rev-vdW-DF2 run on further Si atom added to Ru(0001) with an existing Si coverage of 12.6 atoms nm⁻², cell cross-section 1.59 nm^2 (remark: this method missed its lab check on clean surfaces; the layer has a lower arrangement that the search missed; the search may have missed a lower arrangement of the layer; the clean surface's cell may differ in width) finished: change in adsorption energy from the clean surface (positive if weaker) = 0.42 eV